Calculated properties

[DFT (r2SCAN)] ScRh2P2 [I4/mmm, No. 139]: density of states at the Fermi level = 0.41 per eV per atom
[r²SCAN with spin–orbit coupling] C12H24Cl2CuMn2N4O8 [P-1]: Cu orbital moment for magnetization along [0.28 1 −0.35] = 0.020 μ_B, Cu orbital moment for magnetization along [1 0.01 −0.01] = 0.047 μ_B
[DFT (r2SCAN)] Ni2PdSn4 [R-3m, No. 166]: elastic constant C11 = 167 GPa, elastic constant C12 = 91.5 GPa, elastic constant C13 = 72.4 GPa, elastic constant C33 = 190 GPa, elastic constant C44 = 61.8 GPa, elastic constant C14 = -6.8 GPa
[DFT (r2SCAN)] Na2Mg2O3 [P21/c]: convex hull distance ΔE_hull = 45 meV per atom, E_coh per atom = 4.25 eV per atom, mass per unit volume = 2.63 g/cm³
[r²SCAN+U] KTP-type KVO(PO4): electron effective mass m* = 4.80 m_e
[r²SCAN+rVV10 shifted to the HSE06 gap] CsLi2LaI6 [R-3]: lowest photon energy with direct absorption coefficient α_dir ≥ 1 μm⁻¹ = 4.69 eV, calculated onset–gap separation (E_onset − E_gap) = 0.35 eV, lowest photon energy with direct absorption coefficient α_dir ≥ 10 μm⁻¹ = 4.80 eV, direct absorption coefficient at 589 nm = 0.00 per μm, η_max of an ideal 0.5 μm thick solar cell (direct transitions only) = 0.0 %
[GW (G0W0 from r²SCAN)] ScSbSe3 [P21/m]: calculated smallest valence-to-conduction band separation at the same k-point = 1.79 eV, quasiparticle residue at the top of the valence band = 0.77, quasiparticle weight at the conduction band minimum = 0.75, calculated E_gap with SO coupling = 1.41 eV, calculated minimum direct band gap with spin-orbit coupling = 1.77 eV
[r²SCAN+rVV10] TaS2Br2 [P-1]: volume per atom = 24.4 A^3/atom
[DFT (r2SCAN)] CaIrO3 [R-3c, No. 167]: mean-field critical temperature = 458 K, T_CW = 458 K, magnon band width = 623 meV
[DFT (r2SCAN)] Gd3Pt [Pnma, No. 62]: ΔH_f = -0.69 eV per atom
[r²SCAN+U] AgCrO2F2 [P21/m, No. 11]: energy offset ΔE to the next same-spin valence band = 0.00 eV
[DFT (r2SCAN)] Sc2CoAuGa4 [Amm2, No. 38]: absorptive part of the interband relative permittivity at 3 eV = 14, absorptive part of the interband relative permittivity at 5 eV = 9.8